Computed values

HSE06 on r²SCAN+rVV10 geometries run on monolayer ZrS2 on a polar monolayer of CuGaP2Se6, √3×√3 on 1×1 cells, rotated by 30°, the polar layer strained to fit, as the polar layer's dipole switches from away from ZrS2 to toward it (remark: not checked against measurements) finished: change in the valence band offset (ZrS2's edge minus the polar layer's) = -0.311 eV, change in the conduction band offset (ZrS2's edge minus the polar layer's) = -0.335 eV, change in the mean electrostatic potential at ZrS2's atoms relative to the polar layer's = 0.322 V
optB86b-vdW on r²SCAN geometries run on V2AlC (P63/mmc), K migration by the vacancy mechanism, on Al's site, paired with a vacancy of Al (remark: the same calculation in r2SCAN missed its lab check) finished: activation energy of diffusion at a fixed vacancy concentration = 0.28 eV
DFT-r2SCAN run on rhodium aluminide (RhAl) (Pm-3m, No. 221), Si diffusion by exchange with a vacancy, on the Al sublattice, in a pair with one Al vacancy (remark: not checked against measurements) finished: solute-vacancy binding energy (positive if they attract) = 0.33 eV
rev-vdW-DF2 run on AbA BcB-stacked H-MoSTe on MoSe2, with H-MoSTe ordered Te-Mo-S from the bottom, stacking order: bottom → top, anions: uppercase, in-plane lattices: strained to match (remark: not checked against measurements) finished: computed band gap = 0.71 eV
r²SCAN+rVV10//rev-vdW-DF2 run on Al(CH3)3* → Al(CH3)2* + CH3* on Al/Al3Ti(110) (Al-terminated substrate, 17.1 added Al/nm²), supercell area of 1.4 nm² (remark: the same calculation in rev-vdW-DF2 missed its lab check on clean surfaces' barriers; the surface itself rearranges) finished: activation barrier from the adsorbed reactant = 0.28 eV, reverse activation barrier from the separately adsorbed products = 0.49 eV, energy of the transition state relative to the gas-phase reactant = -0.41 eV
PBE0-D3(BJ)/SMD//B3LYP-D4 run on Si-O scission of Si(C6H5)(OH)2-OSiH3 by H2O in pure water, modelling a low-k film or a silane-derived monolayer, neat H₂O, associative path, 3 added explicit H₂O (remark: this method missed its lab check; in ωB97M-V/SMD it lies below a neighboring minimum, so is no barrier from that side) finished: Gibbs energy of the third transition state relative to the separated reactants (Si-O breaks and H transfer, 25 °C) = 77.5 kJ/mol
LC-ωPBE-D3(BJ)/SMD//B3LYP-D4 run on the aqueous cleavage of the Si-O bond of SiH(SiH3)2-OH (a cluster model of silicon) by water, 3 further explicit waters, in pure water, associative path (remark: this method missed its lab check; the change with temperature is unreliable) finished: log10 of the Eyring rate per bond in s⁻¹ (80 °C, in pure water) = -3.0, log10 of the Eyring rate per bond in s⁻¹ (160 °C, in pure water) = -1.8
r²SCAN+rVV10 run on La2O3 (bulk) (P-3m1), etch reaction 1/2 La2O3(s) + 3 HCl(g) + TMEDA(g) → LaCl3(TMEDA)(g) + 1.5 H2O(g) (TMEDA = tetramethylethylenediamine) finished: overall reaction energy per atom removed = -1.70 eV